HSE06 hybrid DFT predicts that a thin (110)-oriented layer of AsRhTi (about 8 Å thick (on the ordered crystal's own axes)) has a calculated electronic band gap of 0.61 eV. r2SCAN meta-GGA predicts that Na substituting for Ti in B2 TiRu (Pm-3m) (1 in 16) has an energy of substitution of 3.77 eV. r2SCAN meta-GGA predicts that Re on the Mn site (next to 2 Co, 4 Fe and 6 Mn) in CoFeMn₂ (Pmm2) (1 in 16) (remark: doubtful: the reference from which the result counts may be unsound) has an energy of substitution of -0.25 eV. r2SCAN meta-GGA predicts that As on the Al site in L10 AlMn (1 in 16) (remark: doubtful) has a net μ_spin per cell of 42.74 μB. AM05 gives neutral antisite Nb on the Ni sublattice in Co₄NbNi (F4̄3m) (24-atom cell) a D(E) averaged from about 0.4 eV below to about 0.4 eV above E_F of 1.504 states/eV per atom, a spin polarization ratio near the Fermi energy of -37.80 % and a highest spin moment of any atom of 0.890 μB. optPBE-vdW gives a (112̄0) slab of Ni₂RhTe₆ (P3̄1m) (6.7 Å film) a WF of 5.08 eV. DFT (PBEsol) predicts that a neutral P vacancy (3-fold site) in Ca₃Cu₂P₄Zn₂ (P3̄m1) (33-atom cell, from the pure elements) has an E_f of 4.18 eV. rMS-RPBEl predicts that a neutral N vacancy (site 3 of 4) in Zr8CN7 (P4/mmm) (32-atom cell) has a D(E) averaged from about 0.4 eV below to about 0.4 eV above E_F of 0.318 states/eV per atom. DFT (PBEsol) predicts that a thin (100)-oriented layer of Fe₇Ni₃ (about 13 Å thick ({110} on the underlying cubic axes), with Co for the outermost Fe) has a WF of 4.58 eV. DFT (PBEsol) predicts that a (010) slab of CdHg₂S₂Se (Cmc2₁) (10.9 Å film) has an electron affinity (EA) of 4.88 eV. DFT-LDA gives the (010) surface of La4CoCl5 (C2/m) (8.7 Å film) (remark: doubtful: the gap is so narrow that the bands may be crossed or inverted) a calculated lowest direct bandgap of 0.138 eV. rVV10 gives a sheet of Zr4SnSe10 (C2/m) (2 layers) a cleavage energy of 0.40 J/m2.